orthorhombic BIT in Aea2
functional: r²SCAN
K_0: 77 GPa

Ag3Pt in R-3m
functional: r²SCAN
density of states at the Fermi level with spin-orbit coupling: 0.34 per eV per atom

SnMn2HgCl8 in P2/m
functional: r2SCAN+U+rVV10
mean atomic volume: 24.8 Å3/atom

Al4Zn2Ag5 in C2/m
functional: r²SCAN
mean Ag Bader volume: 20.5 Å³
mean Zn Bader volume: 15.3 Å³
mean Al Bader volume: 12.2 Å³